Calculated properties

RhRuBaP2 [I-4m2]
functional: PET-MAD-S 1.6 (machine-learned potential)
energy of formation: -1.12 eV/atom